Calculated properties

formula & functional & remark & result \\
\hline
one Ni atom on free-standing monolayer 1H-WS2 with one W vacancy & r²SCAN+rVV10 & not checked against measurements; leaving the opening costs more & through-sheet diffusion barrier from where the atom lands 0.09 eV \\
isolated Hf atom on a suspended pristine 1T-ZrS2 monolayer & HSE06+rVV10 on r²SCAN+rVV10 geometries & not checked against measurements & through-sheet diffusion barrier from where the atom lands 2.22 eV \\
one Zn atom on a free-standing trigonal-prismatic (1H) WS2 monolayer with two adjacent S top-bottom pairs missing & rev-vdW-DF2 on r²SCAN+rVV10 geometries & not checked against measurements & through-sheet diffusion barrier from where the atom lands 2.09 eV \\
one Ru adatom on unsupported graphene with a double vacancy whose 4 dangling bonds are each capped by one H & rev-vdW-DF2 on r²SCAN+rVV10 geometries & not checked against measurements; a trap on the path costs more to leave; leaving the opening costs more & through-sheet diffusion barrier from where the atom lands 0.09 eV \\
single Ta atom on S-deficient freestanding monolayer 1T-ZrS2, one S atom removed from the top surface & r²SCAN+rVV10 & not checked against measurements; may not be converged; a trap on the path costs more to leave & activation energy for passing through the sheet from above, starting from the landing site 1.45 eV; penetration barrier from below, relative to the landing site 2.31 eV \\
single V atom on free-standing monolayer 1H-WSe2 with a single W vacancy & HSE06+rVV10 on r²SCAN+rVV10 geometries & not checked against measurements; a trap on the path costs more to leave; from below, a trap on the path costs more to leave; leaving the opening costs more & activation energy for passing through the sheet from above, starting from the landing site 0.03 eV; penetration barrier from below, relative to the landing site 0.03 eV \\
one bismuth atom on free-standing monolayer 1H-MoS2 with a vacancy of one molybdenum and all its six sulfur neighbours & r²SCAN+rVV10 & not checked against measurements; the empty opening is metastable; the atom falls into the opening, which then holds it; leaving the opening costs more & through-sheet diffusion barrier from where the atom lands 0.00 eV \\
one Fe atom on free-standing monolayer 1H-MoS2 with O in place of one S of the upper face & r²SCAN+rVV10 & not checked against measurements & activation energy for passing through the sheet from above, starting from the landing site 2.79 eV; penetration barrier from below, relative to the landing site 2.90 eV \\